Calculated properties

Formula  Symmetry  Theory  Result
M′-NdTaO$_{4}$  -  r²SCAN  u$_{rms}$(O) along a at 298 K 0.078 angstrom; RMS atomic displacement (O, b axis, 298 K) 0.079 angstrom; rms displacement of O along c at 298 K 0.080 angstrom
CaMg$_{2}$ZnF$_{8}$  No. 65  r²SCAN  u$_{rms}$(Ca) along a at 298 K 0.109 angstrom; RMS atomic displacement (Ca, b axis, 298 K) 0.085 angstrom; rms displacement of Ca along c at 298 K 0.077 angstrom; u$_{rms}$(Mg) along a at 298 K 0.081 angstrom; RMS atomic displacement (Mg, b axis, 298 K) 0.094 angstrom; rms displacement of Mg along c at 298 K 0.080 angstrom